{"compound": "CsAu", "space_group": "Pnma, no. 62", "experimental value": "CsAu (CsCl type, Pm-3m): density 7.065 g/cm³", "method": "r²SCAN", "density ρ [g/cc]": 6.85, "formation energy with respect to competing phases [meV atom⁻¹]": -31, "crystal binding energy relative to isolated atoms [eV/atom]": 2.42}
{"compound": "Li7Rh2Ga", "space_group": "Imma", "method": "GGA-PBE", "average volume per atom [Å^3/atom]": 14.5}
{"compound": "TlSbF6", "space_group": "R-3, no. 148", "method": "GGA-PBE", "formation energy per atom [eV/atom]": -2.26}
{"compound": "SmAsS", "space_group": "Pnma", "method": "GGA-PBE", "formation energy per atom [eV/atom]": -1.59}
{"compound": "VO", "space_group": "P-6m2, no. 187", "experimental value": "VO (cubic, defect NaCl type, Fm-3m): density 5.76 g/cm³", "method": "r2SCAN+U", "density ρ [g/cc]": 5.66, "formation energy with respect to competing phases [meV atom⁻¹]": 363}
{"compound": "FeCo4Al3", "space_group": "Im-3m", "method": "r²SCAN", "density ρ [g/cc]": 6.85, "formation energy with respect to competing phases [meV atom⁻¹]": 36, "crystal binding energy relative to isolated atoms [eV/atom]": 4.72, "DOS at the Fermi level [per eV per atom]": 0.37}
{"compound": "Ir3Pt2B3", "space_group": "R3m, no. 160", "method": "DFT-LDA", "computed E_g [eV]": 0.00}
{"compound": "double perovskite Gd2NiRuO6", "method": "r2SCAN+U", "density ρ [g/cc]": 8.18, "formation energy with respect to competing phases [meV atom⁻¹]": 10}
{"compound": "Hf3Re2Si3C", "space_group": "P63/mcm, no. 193", "method": "r²SCAN", "average volume per atom [Å^3/atom]": 14.5}
{"compound": "Rb3Cl2", "space_group": "R-3m", "method": "optB86b-vdW", "net magnetization [μ_B/atom]": 0.00}
{"compound": "LaTh2FeSb6", "space_group": "C222, no. 21", "method": "the learned potential PET-OMATPES, at its own relaxed structure and not DFT's", "equilibrium volume predicted by a machine-learned interatomic potential [Å^3/atom]": 28.41, "MLIP formation energy (MLIP-relaxed structures) [eV/atom]": -0.811, "ΔE_MLIP vs. competing phases (all phases MLIP-relaxed) [meV atom⁻¹]": 66}
{"compound": "MgZn2P2", "space_group": "P42/nmc", "method": "LAK", "formation energy per atom [eV/atom]": -0.49}
{"compound": "Pt3Pb2S2", "space_group": "R-3m, no. 166", "method": "r²SCAN", "formation energy per atom [eV/atom]": -0.41}
{"compound": "NaMnGeF7", "space_group": "Pnn2", "method": "r²SCAN", "largest site-resolved magnetic moment [μ_B]": 4.20, "saturation magnetization [T]": 0.00, "ferromagnetic stabilization energy relative to the lowest competing magnetic order [meV per magnetic atom]": -17}
{"compound": "BaFe2PdO5", "space_group": "Pmma, no. 51", "method": "r2SCAN+U", "density ρ [g/cc]": 5.09}
{"compound": "Ca2MgNi2", "space_group": "P4/mbm", "method": "r²SCAN", "formation energy per atom [eV/atom]": -0.02}
{"compound": "Tl5Fe3O7", "space_group": "P1, no. 1", "method": "r²SCAN", "average volume per atom [Å^3/atom]": 19.9}
{"compound": "K2PtH6", "space_group": "Fm-3m, no. 225", "method": "HSE", "computed E_g [eV]": 5.04}
{"compound": "Sc4CuAg3", "space_group": "Im-3m, no. 229", "method": "GGA-PBE", "net magnetization [μ_B/atom]": 0.00}
{"compound": "Ba2Lu6S11", "space_group": "C2/m", "method": "r2SCAN+rVV10", "average volume per atom [Å^3/atom]": 24.2}
{"compound": "Pt3VO8", "space_group": "C2/m, no. 12", "method": "r²SCAN", "computed E_g [eV]": 0.61}
{"compound": "SrLaAlO4", "space_group": "I4mm, no. 107", "experimental value": "SrLaAlO4 (tetragonal, I4/mmm): density 5.93 g/cm³", "method": "r2SCANh", "computed min. direct gap [eV]": 4.58, "density ρ [g/cc]": 5.98}
{"compound": "ZrTiGe", "space_group": "P4/nmm", "method": "r²SCAN", "largest site-resolved magnetic moment [μ_B]": 0.76, "saturation magnetization [T]": 0.19, "unsigned degree of spin polarisation at E_F [%]": 12, "ferromagnetic stabilization energy relative to the lowest competing magnetic order [meV per magnetic atom]": 1.6}
{"compound": "Sc2Mo3Si", "space_group": "P63/mmc, no. 194", "method": "GGA-PBE", "formation energy per atom [eV/atom]": -0.25}